Simulation summary

| Crystal | System | Theory | Remark | log10 of the uptake rate ratio, TiSi<sub>2</sub>(001) versus SiO<sub>2</sub>, 150 °C | log10 of the uptake rate ratio, TiSi<sub>2</sub>(001) versus SiO<sub>2</sub>, 250 °C | log10 of the uptake rate ratio, TiSi<sub>2</sub>(001) versus SiO<sub>2</sub>, 350 °C |
|---|---|---|---|---|---|---|
| bare C54-TiSi<sub>2</sub>(001) vs. a-SiO<sub>2</sub> (4.1 OH/nm²) | initial uptake of bis(cyclopentadienyl)dimethylhafnium with no inhibitor, 10 Pa precursor partial pressure | transition-state theory on rev-vdW-DF2//r2SCAN+rVV10 (no better than guessing on published processes) | this method missed its lab check on sticking probabilities; first steps on ideal surfaces, not a film's selectivity; one patch of a glass that a learned potential made; the slab has a lower form; this approach missed its lab check on selectivity | 0.0 | 0.1 | 0.4 |